MgNbFe4 in F-43m was studied in DFT-r2SCAN, where its volume equals 13.5 Å³/atom.